Simulation summary

HSE06 gives a vacancy on the Y sublattice (V_Y) in Hf3 O12 Y4 [P-1] (Wyckoff 2i, at 0.11 0.13 0.4 in direct coordinates) a donor level (+/0) above Ev of 1.11 eV and a donor level (+/0) below Ec of 5.00 eV.
r2SCAN gives the sodium indium tungstate (100) surface [P2/c] (a half-occupied layer of Na termination above O) a theoretical E_gap at the surface of 3.71 eV.